Calculated properties

Compound  Symmetry  System  Functional  Remark  Formation energy E$_{f}$ [eV]
Al$_{3}$As$_{2}$Sb  I$\bar{4}$m2  neutral Al$_{\mathrm{i}}$ center, 30-atom cell, from the pure elements  LAK  doubtful: it includes the strain energy of another functional's geometry  3.71